DFT results

According to PBEsol+D3(BJ), SrAl2As2 in P63/mmc (remark: doubtful: it includes the strain energy of another functional's geometry) has a formation enthalpy of -0.68 eV per atom.